Simulation summary

InGeSn4Te6 (#12) by DFT-PBEsol (remark: doubtful: the cell and its end members may not have kept one structure) => energy of mixing from InSn2Te3 and GeSn2Te3 in the P-3m1 structure 2.658 meV/atom